Calculated properties

crystal & symmetry & case & method & result \\
\hline
tetragonal Cd$_4$Te$_2$SeS & I$\bar{4}$2m & positive charge carriers (holes) & HSE06 with spin–orbit coupling & max. power factor/τ (Seebeck magnitude ≥ 100 μV/K, T = 300 K) 4.8 ×10¹⁰ W/(m K² s); max. power factor/τ (Seebeck magnitude ≥ 100 μV/K, T = 600 K) 21 ×10¹⁰ W/(m K² s) \\
hexagonal gadolinium oxysulfide & P$\bar{3}$m1 & - & r2SCAN & square root of the per-axis mean-square displacement (MSD) of Gd at 0 K 0.030 Å; square root of the per-axis mean-square displacement (MSD) of O at 0 K 0.054 Å; square root of the per-axis mean-square displacement (MSD) of S at 0 K 0.049 Å \\